- zircon (ZrSiO₄), (110) surface plane, 7.0 Å slab: DFT-LDA mean nearest-neighbor separation 1.716 angstrom, slab thickness d between the centres of the outermost atoms 6.502 angstrom, minimum interatomic distance 1.625 angstrom
- PdNiGeSi(010) surface in Pmc2₁, 17.7 Å slab: DFT-LDA mean nearest-neighbor separation 2.332 angstrom, slab thickness d between the centres of the outermost atoms 16.35 angstrom, minimum interatomic distance 2.295 angstrom